Computed values

crystal  theory  surface energy [J/m²]
Laves phase Cu₃Mg₂Si(112̄3) surface  DFT (r2SCAN)  1.44